Calculations on Sb incorporated on the Se sublattice (SbSe) in SrAu₂SiSe₄ (No. 23) (25% Sb doping) with HSE06 yield a calculated energy gap between occupied and unoccupied states of 0.000 eV.
With r2SCAN, we obtain for In8Al (I4/mmm) an E_f of 0.06 eV atom⁻¹.
With PET-MAD-S 1.6+D3(BJ) (machine-learned potential), we obtain for Al₂B₄N₅P (No. 146) an E_f of -0.89 eV atom⁻¹.
With HSE06, we obtain for a (100) film of PtSiS (around 9 angstroms thick, outermost sulfur swapped out for tellurium) a calculated bandgap of 0.65 eV.
With PET-MAD-S 1.6 (machine-learned potential), we obtain for CuIr₃In₈ (No. 221) a volume of 21.4 Å³ per atom.
Calculations on neutral antisite Mo on the W sublattice (MoW) in ordered W₀.₂₅Mo₀.₇₅C (No. 31) (32 atoms per supercell) with r2SCAN yield an average outward movement of the atoms coordinating the defect site of 0.005 angstrom and a maximum atomic displacement in the host lattice of 0.006 angstrom.
Calculations on HfTi4C5 (I4/m) with r2SCAN yield a volume of 10.6 Å³ per atom.
With r2SCAN, we obtain for C incorporated on the Zn sublattice (CZn) in Cu₂ZnGeTe₄ (No. 121) (1 in every 4 substituted) a calculated energy gap between occupied and unoccupied states of 0.000 eV.
Calculations on the (112̄0) face of KHoS₂ (No. 166) (film 8.0 angstroms in thickness) with PBEsol (remark: not the ground state; doubtful) yield a calculated bandgap of 0.45 eV.
Calculations on the (010) face of LaZnAl (No. 62) (film 9.3 angstroms in thickness) with PBEsol yield a specific surface energy of 1.20 J/m².
Calculations on La substituting for Hf (8-fold site) in Hf5Ge3 (P63/mcm) (1 in 20) with r2SCAN yield an electronic density of states near the Fermi level (within about 0.4 eV) of 0.488 states/eV per atom.
With r2SCAN, we obtain for Ca substituting for Lu in LiLuPdGe (F-43m) (1 in 8) a lattice parameter a of 6.418 angstrom, an average distance from the impurity site to the 8 nearest atoms of 2.790 angstrom and a volumetric strain based on volume per atom of 0.941 %.